Calculated properties

According to TPSS, Ge3Hf3N8 [P-6, hexagonal] (-2% (0001) biaxial strain) has a mean electron mass of 0.31 electron masses.